Calculated properties

Formula & Space group & System & Method & Remark & Formation energy [eV per atom] & lab value \\
\hline
molybdenum vanadium oxide MoV3O8 & C2/m, #12 & - & BLYP & doubtful: it includes the strain energy of another functional's geometry & -2.37 & - \\
ordered Sc0.8In0.2N & R-3m, #166 & - & PBEsol & - & -1.62 & - \\
2H-SiC & P63mc & started as wurtzite & WC & - & -0.25 & SiC (3C, F-43m): formation enthalpy = -64 kJ/mol \\
strontium hafnium ruthenium oxide Sr3HfRuO7 & I4mm, #107 & - & MACE-MPA-0 (machine-learned potential) & - & -2.75 & - \\